Calculated properties

Formula & System & Functional & Remark & A$_{iso}$(⁷⁵As) [MHz] & Axial component T of the As-75 hyperfine tensor (A∥ = a$_{iso}$ + 2T) [MHz] \\
\hline
cubic GaAs & substitutional O on the As site (O$_{\mathrm{As}}$), charge 0, spin 1/2, about C3v symmetry, nucleus: As with 4 Ga at 2.44 to 2.46 Å, 2.46 Å from the atom with the most spin, mean of 3 alike & r2SCAN on HSE06 geometries & this charge is never the stable one; the isotropic part lacks core polarization; in a test radical the isotropic part was over 25% off the all-electron value & 90.5 & 15.1 \\